Computed values

Within r2SCAN+U shifted to the HSE06 gap, BaVF4 (Cmcm) is found to have a refractive index at 589 nm (along a) of 1.59, a refractive index at 589 nm (along b) of 1.57 and a refractive index at 589 nm (along c) of 1.60.
Cs2Li2SnBr6 (C2/m) was studied in r2SCAN+rVV10, where its distance to the next valence band equals 1.22 eV.
Within r2SCAN shifted to the HSE06 gap, CdAl2SeS3 (P1) is found to have a refractive index at 589 nm (at 19° from c) of 2.29, a refractive index at 589 nm (at 35° from a) of 2.30 and a refractive index at 589 nm (at 32° from b) of 2.32.
Cs2SnAsH (P21/m) was studied in r2SCAN+rVV10 shifted to the HSE06 gap, where its refractive index at long wavelengths equals 2.50, its electronic permittivity equals 6.27, its refractive index at 589 nm equals 2.96, its birefringence at long wavelengths equals 0.444, its birefringence at 589 nm equals 0.848 and its onset of direct absorption at 1 per μm equals 1.53 eV.
Within r2SCAN+rVV10, Cs4Sc6CCl13 (I41/amd) is found to have a mean Bader charge (Cs) of 0.86 e, a mean Bader charge (Sc) of 1.62 e, a mean Bader charge (C) of -2.57 e and a mean Bader charge (Cl) of -0.82 e.
Within DFT-HSE06, Cs2UI2Br4 (I4/mmm) is found to have a calculated least direct gap of 3.01 eV.
Within DFT-r2SCAN, ordered CaMg0.5Zn1.5Ge2 (P-4m2) is found to have a volume of 20 Å³/atom.
MgMn2(PO4)2F2 (P-1) was studied in r2SCAN+U, where its electrons per atom (filled shells, F 2p) equals 5.8 and its band centre from the valence band top (filled shells, F 2p) equals -3.50 eV.
Ru4Ga3Al (Pmmm) was studied in DFT-r2SCAN, where its unscreened plasma energy of free electrons equals 6.87 eV, its least unscreened plasma energy over polarisations equals 6.27 eV, its lowest plasmon equals 2.02 eV, its width of clear window above plasmon equals 0.00 eV, its plasmonic quality −ε1/ε2 at 633 nm equals 0.35 and its sunlight absorbed by an opaque piece equals 34 %.
CaMn4O8 (P-1) was studied in r2SCAN+U, where its hole mass (at 19° from [10−1]) equals 1.2 m_e, its hole mass (at 14° from c) equals 3.4 m_e and its hole mass (at 2° from the normal to the ac plane) equals 41 m_e.
Within r2SCAN+rVV10, OsTc2O8 (P-3m1) is found to have an electron effective mass of 0.87 m_e.
Ag2S (Cmcm) was studied in DFT-r2SCAN, where its bulk over shear modulus equals 3.75, its longitudinal sound speed equals 2.65 km/s, its transverse sound speed equals 1.17 km/s, its mean sound speed equals 1.33 km/s, its Debye temperature equals 144 K and its minimum lattice thermal conductivity equals 0.37 W/(m K). Experiment gives Ag2S (α, monoclinic, P21/c) a Debye temperature of 70 K.
Zn2AsBr (I-42d) was studied in r2SCAN+rVV10 shifted to the HSE06 gap, where its refractive index at 589 nm (across c) equals 2.69 and its refractive index at 589 nm (along c) equals 2.77.
Within DFT-r2SCAN, YCoGa3 (Pm-3m) is found to have a reflectance (450 nm) of 58 %, a reflectance (550 nm) of 57 %, a reflectance (633 nm) of 55 % and a reflectance (650 nm) of 55 %.
ZnNiPdO4 (Imma) was studied in r2SCAN+U, where its energy above hull equals 0.0 meV/atom and its density equals 6.48 g/cm³.
Within DFT-r2SCAN, B19 TiPt is found to have an electrons per atom (filled shells, Ti 3d) of 2.9, a band centre from the Fermi level (filled shells, Ti 3d) of -2.24 eV, an electrons per atom (filled shells, Pt 5d) of 8.9 and a band centre from the Fermi level (filled shells, Pt 5d) of -4.14 eV.